Calculated properties

the Ta₂MnAl₃(112̄0) surface (space group R3̄m) was studied in DFT-r2SCAN, where its surface energy σ equals 2.2 J m-2.

the CdSiP₂(210) surface (space group Pna2₁) was studied in r2SCAN+rVV10 (remark: may be polar), where its surface energy σ equals 0.9 J m-2.